DFT results

| Formula | Space group | Theory | Remark | Mixing energy relative to Cd₂Zn₂STe₃ and Cd₂Mg₂STe₃ in the P3m1 structure [meV atom⁻¹] |
|---|---|---|---|---|
| ordered Cd₀.₅Mg₀.₃₇₅Zn₀.₁₂₅S₀.₂₅Te₀.₇₅ | Cm | BEEF-vdW | doubtful: it includes the strain energy of another functional's geometry | -19.92 |